Computed values

According to DD-PBE0 on HSE06 geometries, W on In's site next to a vacancy of In in InGaZnO4 (P2/m) (Ga and Zn ordered in rows, charge +2, spin 1, on the In site with 6 O at a mean 2.19 Å and the In site with 6 O at a mean 2.19 Å, about C2 symmetry) has a total spin-up minus spin-down population of the Ga atoms of 0.00 electrons, a total spin-up minus spin-down population of the In atoms of -0.02 electrons, a total spin-up minus spin-down population of the O atoms of 2.00 electrons, a total spin-up minus spin-down population of the W atoms of 0.00 electrons and a total spin-up minus spin-down population of the Zn atoms of 0.02 electrons.